DFT results

RPBE ΔSCF on r²SCAN+rVV10 geometries run on bare TiN(100), surface Ti atom (bonded to 5 N and H; 0.1 Å below the adsorbate-free surface's top heavy atom) beside intact adsorbed SiHCl3, coverage 0.86 per nm² (remark: its lab check passed, but had no case like this; its calibration, in a metal, may not carry over; at best metastable, as a reacted form is lower) finished: E_B(Ti 2p3/2) (E_F = 0, calibrated to one experimental line) = 454.72 eV
RPBE ΔSCF on r²SCAN+rVV10 geometries run on bare C54-phase TiSi₂(001), surface Ti atom (bonded to H and 8 Si, and to B of the adsorbate; level with the adsorbate-free surface's top heavy atom) beside reacted B2H6 (rearranged), coverage 0.64 × 10¹⁴ cm⁻² (remark: its lab check passed, but had no case like this; the thin slab distorts; the surface is metastable, as it has a lower form; its calibration, in a metal, may not carry over; other products may be lower) finished: E_B(Ti 2p3/2) (E_F = 0, calibrated to one experimental line) = 453.94 eV
LAK ΔSCF on r²SCAN geometries run on amorphous HfO₂ sandwiched between TiN(001) electrodes with 5.2 additional O atoms/nm², Ti atom (bonded to 5 N at 1.93 to 2.12 Å; 2.4 Å from the defect's centre; 0.3 Å into the electrode from the electrode's outer plane) at an O vacancy (2.1 Å into the amorphous HfO2 from the electrode's outer plane) in a stack (remark: atoms' shifts narrowly missed their lab check; one small model of the interface; the stack has a lower, rebuilt form) finished: E_B(Ti 2p3/2) relative to E_F, calibrated to one measured peak = 455.26 eV, shift in the titanium 2p binding energy from its average in the interior of the electrode in the structure without the defect = 0.33 eV